Computed values

## In₂ScYN₄ in Cm
LAK results
harmonic mean of the directional hole effective masses: 0.607 m_0